We ran QSGW on rutile SnO₂ in P4₂/mnm, no. 136 and found that its calculated smallest valence-to-conduction band gap at the same k-point is 4.110 eV. In the lab, it shows a band gap of 3.6 eV (n-type). We ran r2SCAN-L on Mg₂RuCd in Imm2, no. 44 and found that its near-Fermi-level density of states (DOS, window half-width ≈ 0.2 eV) is 0.539 states/eV per atom, its mean carrier speed at the Fermi energy is 4.209 10⁵ m/s, its ħω_p (directional average) is 4.217 eV and its ρ × λ (directional average) is 13.53 10⁻¹⁶ Ω m².